Simulation summary

r2SCAN gives 4H-SiC (P63mc) with N on 1.56% of the Si sites (7.6×10²⁰ cm⁻³) (periodic array of neutral dopants, site beside 4 C (quasi-cubic), at the undoped r2SCAN lattice, site symmetry m, no spin-orbit coupling) (remark: not checked against measurements; another form is close in energy, and other methods may prefer it; one dopant per cell can't show mixed charge states) a number of free carriers per dopant in the host's bands of 0.00.
HSE06 on r2SCAN geometries predicts that bulk InAs (F-43m) in which B substitutes for 6.25% of the In (N_B = 1.1×10²¹ cm⁻³) (periodic dopant array, charge state q = 0, cell fixed to the undoped r2SCAN+rVV10 lattice, no SOC) (remark: not checked against measurements) has a number of free carriers per dopant in the host's bands of 0.00, a theoretical band gap of the undoped host of 0.377 eV and a theoretical gap between the doped cell's filled and empty bands (at the sampled k-points) of 0.182 eV.
HSE06 on r2SCAN geometries predicts that 4H-SiC (P63mc) with Te on 2.08% of the C sites (1.0×10²¹ cm⁻³) (periodic array of neutral dopants, site beside 4 Si (hexagonal), at the undoped r2SCAN lattice, site symmetry m, no spin-orbit coupling) (remark: not checked against measurements; another form is close in energy, and other methods may prefer it; one dopant per cell can't show mixed charge states) has a number of free carriers per dopant in the host's bands of 0.00.
HSE06 on r2SCAN geometries gives the P42/mnm phase of SnO₂ containing 1.1×10²¹ zirconium atoms per cm³ in place of 4.17% of its tin atoms (periodic dopants in the neutral charge state, lattice vectors of the r2SCAN-relaxed undoped host, spin-orbit effects omitted) (remark: not checked against measurements) a number of free carriers per dopant in the host's bands of 0.00, a theoretical band gap of the undoped host of 2.828 eV and a theoretical gap between the doped cell's filled and empty bands (at the sampled k-points) of 3.012 eV.
TASK on r2SCAN geometries gives Ge-doped 4H-SiC (P6₃mc, 1.0×10²¹ cm⁻³, 2.08% of C sites substituted) (uncharged dopants in a regular array, each on a quasi-cubic site next to 4 silicon atoms, r2SCAN lattice as before doping, 3m symmetry at the dopant, SOC ignored) (remark: not checked against measurements; another form is close in energy, and other methods may prefer it) a number of free carriers per dopant in the host's bands of 0.00.
TASK on r2SCAN geometries gives 4H-SiC:Ge (P63mc, 0.781% of Si sites, [Ge] = 3.8×10²⁰ cm⁻³) (neutral dopant in a periodic supercell, hexagonal site with 4 C neighbors, undoped r2SCAN lattice parameters, 3m site symmetry, without SOC) (remark: not checked against measurements; another form is close in energy, and other methods may prefer it) a number of free carriers per dopant in the host's bands of 0.00.
LAK on r2SCAN geometries predicts that Si:Sn (Fd-3m, [Sn] = 3.9×10²⁰ cm⁻³, 0.781% of Si sites) (periodic dopants in the neutral charge state, lattice vectors of the r2SCAN-relaxed undoped host, spin-orbit effects omitted) (remark: not checked against measurements) has a number of free carriers per dopant in the host's bands of 0.00.
TASK on r2SCAN geometries gives rhombohedral InGaZnO₄ (R3m) with Mg substituting for 11.1% of the Zn (1.4×10²¹ dopants per cm³) (crystalline, separate Ga and Zn layers, periodic dopants (q = 0), undoped r2SCAN cell, w/o SOC) (remark: not checked against measurements) a number of free carriers per dopant in the host's bands of 0.00.